Within r2SCAN meta-GGA, a near-interface N dangling bond back-bonded to three Ga atoms in Al₂O₃/GaN(0001) (1.0 Å into the GaN from interface 2, the N face, (000-1), of GaN against Al2O3, total charge +1, reaction: among the atoms of N-H + H on an anion, a step that breaks N-H, O-H, Al-O, Al-O and Al-O and forms N-H, O-Al and O-H) (remark: one path at one site in one model; a more direct path may be much lower; more than one step, with one saddle converged; not checked against measurements) is found to have an Ea,rev of 1.43 eV.
The reaction O-AlMe2* + O3 → O-AlMe(CH2-OOOH)* (oxidant's insertion; following O-H* + AlMe3 → O-AlMe2* + CH4; the grafted Al is bonded to one O and one OH of the surface) on hydroxyl-terminated α-Al₂O₃(0001), 15.3 bridging OH per nm² (lateral cell area of 1.37 nm²) was studied in RPBE//r2SCAN+rVV10 (remark: not checked against measurements; a higher saddle may lie on the way; one determinant describes ozone poorly; other bonds change too), where its Ea,rev equals 2.18 eV.
Within r2SCAN meta-GGA, a near-interface Si dangling bond with two O and one Si back-bonds at SiO₂ on Si(001) (model 2) (0.9 Å into the amorphous SiO2 from interface 1, total charge 0, reaction: Si• + H2 → Si-H + H) (remark: one path at one site in one model; the end is hardly a minimum; the same calculation in HSE06 missed its lab check) is found to have an Ea,rev of 0.00 eV and a ΔE_rxn of 0.88 eV.
Within HISS, oxygen vacancy near the Si₄O₅N₂/Si(001) interface (4.7 Å into the amorphous Si4O5N2 from interface 1, total charge +1, reaction: among the atoms of Si-H-Si, a step that breaks Si-H and forms N-H) (remark: one path at one site in one model; a more direct path may be much lower; the products have a lower arrangement; not checked against measurements) is found to have an Ea,rev of 1.21 eV.
an As dangling bond (backed by one Al, one Ga and one In) near the interface of Al2O3 on As-terminated In0.5Ga0.5As(001) (1.0 Å into the In0.5Ga0.5As from interface 2, the lower As-terminated (001) face of In0.5Ga0.5As against Al2O3, total charge 0, reaction: As-H → bare As + H in a nearby bond) was studied in RPBE (remark: one path at one site in one model; the bonds that change differ from those named; the products have a lower arrangement; not checked against measurements), where its Ea,rev equals 0.58 eV and its ΔE_rxn equals 0.72 eV.
Within HSE06 hybrid DFT, vacant O site near the boundary between non-crystalline Al₂O₃ and non-crystalline InGa₃Zn₂O₈ (5.1 Å into the amorphous Al2O3 from interface 2, total charge +2, reaction: H in the O vacancy + H on a nearby anion → the vacancy + H2) (remark: one path at one site in one model; the H2 is bound to the site; not checked against measurements) is found to have an Ea,rev of 0.07 eV.
Within r2SCAN meta-GGA, a regular O atom near the interface of amorphous HfO2 on amorphous InGaZnO4 (6.4 Å into the amorphous InGaZnO4 from interface 1, total charge +1, reaction: O-H → H on another O, sought towards the channel's middle) (remark: one path at one site in one model; not checked against measurements) is found to have an Ea,rev of 0.35 eV.
Within HISS, an O vacancy near the interface of orthorhombic Hf0.5Zr0.5O2(100) on amorphous SiO2 (1.8 Å into the orthorhombic Hf0.5Zr0.5O2 from interface 1, total charge 0, reaction: the O vacancy + H2 → 2 H on its cations) (remark: one path at one site in one model; an end point may not be fully relaxed; more than one step, with one saddle converged; the path dips below its end; not checked against measurements) is found to have an Ea,rev of 1.78 eV.
the •Si≡N3 defect near the interface of Si₃N₄ on polar-face GaN (5.1 Å into the amorphous Si3N4 from interface 2, the N face, (000-1), of GaN against Si3N4, total charge 0, reaction: Si• + HF → Si-F + H) was studied in LC-ωPBE (remark: one path at one site in one model; a higher saddle may be missing; more than one step, with one saddle converged; not checked against measurements), where its Ea,rev equals 0.82 eV.
Within r2SCAN+rVV10, regular Hf-O bond near the a-HfO₂/a-InGa₃Zn₂O₈ interface (1.6 Å into the amorphous HfO2 from interface 2, total charge 0, reaction: Hf-O + HF → Hf-F + H-O) (remark: one path at one site in one model; a doubtful saddle; no saddle lies above both ends; more than one step, with one saddle converged; not checked against measurements) is found to have an Ea,rev of 1.10 eV.
Within r2SCAN meta-GGA, a Si dangling bond (backed by three Si) near the interface of SiO2 on Si0.75Ge0.25(001) strained to Si (0.8 Å into the Si0.75Ge0.25 from interface 2, total charge 0, reaction: Si• + HF → Si-F + H) (remark: one path at one site in one model; the released atom ends up bonded, not free; the products have a lower arrangement; not checked against measurements) is found to have an Ea,rev of 1.41 eV and a ΔE_rxn of -0.37 eV.
a trivalent silicon defect bonded to three Si atoms near the interface of HfO₂/SiO₂ on Si(001) (0.6 Å into the Si from interface 4, the lower (001) face of Si against SiO2, total charge 0, reaction: Si• + H2 → Si-H + H) was studied in LC-ωPBE (remark: one path at one site in one model; the released atom ends up bonded, not free; an end point may not be fully relaxed; more than one step, with one saddle converged; the path dips below its end; the same calculation in HSE06 missed its lab check), where its Ea,rev equals 0.63 eV.
defect-free O site near the all-amorphous interface of Al₂O₃ on In₃GaZn₂O₈ (3.2 Å into the amorphous Al2O3 from interface 2, total charge +1, reaction: O-H → H on another O, sought towards the channel's middle) was studied in HISS (remark: one path at one site in one model; the bonds that change differ from those named; the products have a lower arrangement; not checked against measurements), where its Ea,rev equals 1.05 eV and its ΔE_rxn equals 0.09 eV.
a dangling bond of C3≡Si• type near the Al₂O₃/4H-SiC(0001) interface (0.8 Å into the 4H-SiC from interface 1, the Si face, (0001), of 4H-SiC against Al2O3, total charge 0, reaction: Si• + H2O → Si-OH + H) was studied in r2SCAN+rVV10 (remark: one path at one site in one model; an end point may not be fully relaxed; the path dips below its end; more than one step, with one saddle converged; not checked against measurements), where its Ea,rev equals 0.75 eV.
a two-Si-backed N dangling-bond trap near Si₃N₄ on polar-face Al₀.₂₅Ga₀.₇₅N (1.8 Å into the amorphous Si3N4 from interface 2, the N face, (000-1), of Al0.25Ga0.75N against Si3N4, total charge 0, reaction: among the atoms of N• + H2, a step that breaks N-H and N-H and forms N-Si, N-H and Si-H) was studied in r2SCAN+rVV10 (remark: one path at one site in one model; a more direct path may be much lower; the products have a lower arrangement; not checked against measurements), where its Ea,rev equals 0.31 eV.
a Si dangling bond (three C back bonds) near the interface of SiO₂ with the polar faces of 4H-SiC (0.8 Å into the 4H-SiC from interface 1, the Si face, (0001), of 4H-SiC against SiO2, total charge 0, reaction: Si• + NH3 → Si-NH2 + H) was studied in r2SCAN+rVV10 (remark: one path at one site in one model; an end point may not be fully relaxed; more than one step, with one saddle converged; not checked against measurements), where its Ea,rev equals 0.39 eV.
Within HISS, a near-interface Ga dangling bond backed by three N, Al₂O₃ on Al₀.₂₅Ga₀.₇₅N(0001) (0.9 Å into the Al0.25Ga0.75N from interface 1, the Ga face, (0001), of Al0.25Ga0.75N against Al2O3, total charge 0, reaction: Ga• + H2O → Ga-OH + H) (remark: one path at one site in one model; the released atom ends up bonded, not free; not checked against measurements) is found to have an Ea,rev of 0.51 eV.
The reaction SiH2Cl* + H* → SiH2* + HCl(g) (elimination from an adsorbed fragment; the group's Cl leaves with the other site's H) at two bonded surface atoms (Ge-SiH2Cl and Ge-H) on otherwise H-passivated Ge(110) surface (lateral cell area of 1.36 nm²) was studied in HSE06-D3(BJ)//r2SCAN+rVV10 (remark: not checked against measurements; other bonds change too), where its reverse activation barrier measured from the adsorbed final state equals 0.14 eV and its max(Ej − Ei) over all states i and later states j of the reaction path, including the desorbed state equals 2.50 eV.
The etch step (*Si)SiF3 + HF(g) → *SiH + SiF4(g) (HF breaking the last Si-Si back bond; once the site has reacted with 2 HF) on Si(110):H (1 H per top Si) (1.25 nm² slab model) was studied in rev-vdW-DF2//r2SCAN+rVV10 (remark: r2SCAN+rVV10 missed its lab check on barriers; may include the relief of strain in an etched pit), where its E(TS) − E(adsorbed products) equals 4.02 eV.
Within HISS, a Ga dangling bond with two As and one O back-bond near the Al₂O₃/Ga-terminated GaAs(001) interface (0.8 Å into the GaAs from interface 1, the upper cation-terminated (001) face of GaAs against Al2O3, total charge +1, reaction: Ga-H → bare Ga + H in a nearby bond) (remark: one path at one site in one model; the bonds that change differ from those named; the products have a lower arrangement; not checked against measurements) is found to have an Ea,rev of 0.22 eV.
Within HSE06-D3(BJ)//r2SCAN+rVV10, the reaction SiHCl3(g) → SiHCl2* + Cl* (dissociative adsorption; SiHCl2 goes to the P atom and Cl to the Si atom) at the two atoms of one dimer (bare Si and bare P) on H/Si(001)-(2×1), H-covered everywhere but the reaction site (lateral cell area of 2.36 nm²) (remark: r2SCAN+rVV10 missed its lab check on barriers; its electronic state is in doubt; the saddle covers only part of the step) is found to have an Ea,rev of 0.98 eV.
The reaction H* + H* → H2(g) (recombinative desorption) at the two atoms of the upper terrace's last dimer (Si-H and Ge-H) on otherwise clean Si(001)-(2×1) with rebonded SB step edges (lateral cell area of 4.73 nm²) was studied in HSE06-D3(BJ)//r2SCAN+rVV10 (remark: r2SCAN+rVV10 missed its lab check on barriers; a structure isn't fully relaxed; its electronic state is in doubt; the steps were kept buckled, though a level form with spins is lower in some methods), where its reverse activation barrier measured from the adsorbed final state equals 0.46 eV.
Within HSE06-D3(BJ)//r2SCAN+rVV10, the etch step *Ga + *OH + HF(g) + HF(g) → *Ga-F + HF(g) + H2O(g) (HF turning OH into H2O, with a second HF as the proton's relay) on GaN(10-10), with one OH on each top Ga and one H on each top N (0.99 nm² cell) (remark: not checked against measurements; a higher saddle may lie on the way; the saddle covers only a later part of the step; the saddle covers only part of the step) is found to have an E(TS) − E(adsorbed products) of 0.05 eV.
The reaction O-GaMe2* → O-Ga(CH2)* + CH4 (hydrogen transfer between ligands; following O-H* + GaMe3 → O-GaMe2* + CH4; the grafted Ga is bonded to one O and one OH of the surface) on α-cristobalite SiO₂(101) with 4.9 single Si-OH groups per nm² (lateral cell area of 1.63 nm²) was studied in RPBE//r2SCAN+rVV10 (remark: not checked against measurements; a lower path may exist; other bonds change too), where its reverse activation barrier measured from the adsorbed final state equals 4.06 eV.